Calculated properties

Q: What does DFT (r2SCAN) give for Al4 Ge5 Mg2 O18 (space group Cccm)?
A: The magnetic moment is 0.00 μB per atom.

Task: estimate the DFT (r2SCAN) result for Pd1 Sr1 Tl2 (space group Cmcm).
Answer: magnetic moment 0.00 μB per atom

Task: estimate the r2SCAN+U result for Cl1 Cr1 La1 O4 (space group P2₁/c).
Answer: magnetic moment 0.00 μB per atom

Task: estimate the DFT (r2SCAN) result for Ba2N (space group R-3m).
Answer: magnetic moment 0.00 μB per atom

Q: What does hybrid DFT (HSE06) give for I1 O5 Sb1 (space group C2/c)?
A: The magnetic moment is 0.00 μB per atom.

Q: What does r2SCANh give for O4 Y2 Zn1 (space group C2/m)?
A: The magnetic moment is 0.00 μB per atom.

Q: What does rev-vdW-DF2 give for Sr6N3Cl2F (space group P-3m1)?
A: The magnetic moment is 0.00 μB per atom.

Q: What does DFT (r2SCAN) give for Sc2Ti3Si4 (space group P21/c)?
A: The magnetic moment is 0.00 μB per atom.

Task: estimate the DFT (r2SCAN) result for Ce3 Sn7 (space group Cmmm).
Answer: magnetic moment 0.00 μB per atom

Q: What does r2SCAN+U give for TmCoO3 (space group Pnma) (remark: 4f moments left out)?
A: The magnetic moment is 0.00 μB per atom.

Task: estimate the r2SCAN+D4 result for Bi2 Br1 Cl1 O2 (space group P4mm).
Answer: magnetic moment 0.00 μB per atom

Task: estimate the DFT (r2SCAN) result for O7 Ti2 V2 (space group P-1).
Answer: magnetic moment 0.00 μB per atom

Task: estimate the DFT (r2SCAN) result for Al1 S6 Y3 (space group Pnnm).
Answer: magnetic moment 0.00 μB per atom

Task: estimate the DFT (r2SCAN) result for Mn2ZnN (space group Cmcm).
Answer: magnetic moment 0.00 μB per atom

Task: estimate the r2SCANh result for Nb1 O4 Zr1 (space group C2/m).
Answer: magnetic moment 0.00 μB per atom

Task: estimate the r2SCAN+U result for Fe2 O5 Te1 (space group P2₁/c).
Answer: magnetic moment 0.00 μB per atom